{"formula": "hexagonal gallium", "sg": "P63/mmc", "xc": "r²SCAN", "net spin moment [μ_B/atom]": 0.00}
{"formula": "Tl5SrTiTaSe8", "sg": "P2", "xc": "r2SCAN+rVV10", "net spin moment [μ_B/atom]": 0.00}